Computed values

spinel dicobalt titanate [Fd3̄m, No. 227] by r2SCAN+U => energy above competing phases 34 meV/atom
FeNiSi [Pnma] by DFT-PBE => energy above competing phases 46 meV/atom
tetragonal FrAgAt₂ [P4/nmm, No. 129] by r2SCAN+rVV10 => energy above competing phases 16 meV/atom
triclinic KHP₂O₆ [P1, No. 1] by DFT-r2SCAN => energy above competing phases -26 meV/atom